Calculations on a Pca2_1 HfO$_{2}$ (110) slab in vacuum (8 cation layers) (polar axis c, with 3 HCl taken up on each face per 36 Å² cell) with r2SCAN+rVV10 (remark: not checked against measurements; some molecules are loosely bound and turn easily; sensitive to the arrangement of H) yield a magnitude of the difference between its faces' vacuum levels of 0.18 eV and a change in ionisation energy from the bare film (from the bulk band edge, mean of both faces) of 2.37 eV.

Calculations on an isolated slab with 8 metal-atom layers built from bulk non-polar Pbcn ZrO$_{2}$ in the (101) orientation (indexed on a 5.0 × 5.6 × 5.2 Å cell, with 3 H2O taken up on each face per 41 Å² cell) with r2SCAN on r2SCAN+rVV10 geometries (remark: not checked against measurements; the Pbcn crystal isn't quite a minimum; sensitive to the arrangement of H) yield a magnitude of the difference between its faces' vacuum levels of 0.00 eV.